DFT results

When cubic Al7Cu16Zr6 (Fm-3m) is calculated with DFT (r2SCAN) (remark: metallic, and in good metals electrons carry most of the heat), the Pugh's ratio B/G is 1.68, the longitudinal acoustic velocity is 6.06 km/s, the shear wave velocity is 3.49 km/s, the mean sound velocity v_m is 3.87 km/s, the Debye temperature θ_D is 474 K and the lower limit of lattice thermal conductivity is 1.2 W/m-K.
When rhombohedral InMg16Ba2 (R3m) is calculated with DFT (r2SCAN) (remark: metallic, and in good metals electrons carry most of the heat), the Pugh's ratio B/G is 1.32, the longitudinal acoustic velocity is 5.09 km/s, the shear wave velocity is 3.13 km/s, the mean sound velocity v_m is 3.45 km/s, the Debye temperature θ_D is 345 K and the lower limit of lattice thermal conductivity is 0.71 W/m-K.
When triclinic Ti18Mn3BaO38 (P-1) is calculated with r2SCAN+U, the Pugh's ratio B/G is 2.12, the longitudinal acoustic velocity is 8.07 km/s, the shear wave velocity is 4.34 km/s, the mean sound velocity v_m is 4.85 km/s, the Debye temperature θ_D is 649 K and the lower limit of lattice thermal conductivity is 1.9 W/m-K.
We ran DFT (r2SCAN) on Hf2ZrAs2 (P4/mbm) (remark: metallic, and in good metals electrons carry most of the heat) and found that its Pugh's ratio B/G is 1.87, its longitudinal acoustic velocity is 4.78 km/s, its shear wave velocity is 2.67 km/s, its mean sound velocity v_m is 2.97 km/s, its Debye temperature θ_D is 332 K and its lower limit of lattice thermal conductivity is 0.79 W/m-K.